TiPt5Ga (space group P4/mmm)
functional: DFT (r2SCAN)
bulk elastic modulus: 217 GPa

tetragonal TbRh2Ge2(105) surface (space group I4/mmm)
functional: DFT (r2SCAN)
work function φ: 4.00 eV

UPd2Al3 (space group P6/mmm)
functional: DFT (r2SCAN)
largest atom-resolved magnetic moment: 2.43 μ_B
magnetic polarization J: 0.00 T
magnitude of the spin polarization at the Fermi level: 0.00 %
min(E_non-FM) − E_FM: -53 meV per magnetic atom
measured: ordered moment 0.85 μB (hexagonal, for U)

rhombohedral Ta2Mn3Ir(01-15) surface (space group R-3m)
functional: DFT (r2SCAN)
surface energy per unit area: 2.48 J m⁻²